crystal; case; theory; remark; result
gaseous SeH(OtBu)⁻; doublet, anion of: (tert-butoxo)hydridoselenium; ωB97X-D3(BJ); -; "Se-H distance (center to ligand) 1.464 Å; Se-O distance 2.456 Å; H-Se-O angle 81 degrees"
gaseous SeH; -; PBE0-D3(BJ); -; "Se-H distance (centre to ligand) 1.468 Å; intrinsic atomic orbital charge on the central Se -0.09 e; Bader charge on the central Se 0.09 e"
gaseous SeH(NEtMe)⁺; doublet, cation of: (ethylmethylamido)hydridoselenium; ωB97X-D3(BJ); the ion is at best metastable; "Se-H distance (center to ligand) 1.470 Å; Se-N distance 1.781 Å; H-Se-N angle 94 degrees"